When the initial uptake of trichloro(cyclopentadienyl)hafnium after the inhibitor acetylacetone (enol) (100 Pa; a layer with a one-molecule gap in each cell wherever it stays) on bare W(110) vs. amorphous Si₃N₄, NH₂ and NH densities 4.3 and 4.3 nm⁻² (P_prec = 10 Pa) is calculated with transition-state theory on optB88-vdW//r²SCAN+rVV10 (no better than guessing on published processes) (remark: r2SCAN+rVV10 missed its lab check on sticking probabilities; first steps on ideal surfaces, not a film's selectivity; one patch of a glass that a learned potential made; the slab has a lower form; this approach missed its lab check on selectivity; uptake on W(110) may be too high), the log10(R_W(110)/R_Si₃N₄) for uptake at 150 °C is 21.0 and the log10(R_W(110)/R_Si₃N₄) for uptake at 250 °C is 18.4.